Computed values

cubic diamond (C), substitutional Ga, charge +1, spin 1, about C3v symmetry, nucleus: C with 4 C at 1.51 to 1.56 Å, 1.51 Å from the atom with the most spin, mean of 6 alike
functional: r2SCAN on HSE06 geometries
remark: probably depends on the cell's size; in a test radical the isotropic part was over 25% off the all-electron value
isotropic ¹³C hyperfine coupling a: -2.10 MHz
axial ¹³C hyperfine coupling b (A∥ = a + 2b): 1.60 MHz

3C-SiC in F4̄3m, Si interstitial, 3C polytype, charge +2, spin 1, about C3v symmetry, nucleus: C with 5 Si at 1.83 to 2.01 Å, 1.83 Å from the atom with the most spin, mean of 3 alike
functional: DD-PBE0 on HSE06 geometries
remark: the ground state is unsure; the cell is far too small for this state
isotropic ¹³C hyperfine coupling a: 26.3 MHz
axial ¹³C hyperfine coupling b (A∥ = a + 2b): 0.10 MHz
net spin on the atom (in its Voronoi cell): 0.017 electrons